compound & symmetry & method & energy of mixing from CdGeP2 and CdPbP2 in the I-42d structure [meV/atom] \\
\hline
tetragonal Cd₂PbGeP₄ & No. 82 & HSE06 hybrid DFT & 4.004 \\